Simulation summary

formula	space group	functional	remark	highest phonon wavenumber at q = 0 (without LO–TO splitting) [1/cm]
Ce2UO5	R-3m	PBEsol+U	without LO-TO splitting	523